{"compound": "In4AlAsSb4", "space_group": "Imm2", "system": "(100) surface, 9.0 Å film", "method": "vdW-DF2", "remark": "doubtful: it includes the strain energy of another functional's geometry", "surface energy [J/m²]": 0.39}
{"compound": "WTi2Ge2(101)", "space_group": "#127", "system": "12.3 Å thick", "method": "GGA-PBEsol", "density of states within about 0.2 eV of the Fermi level [states/eV per atom]": 0.621}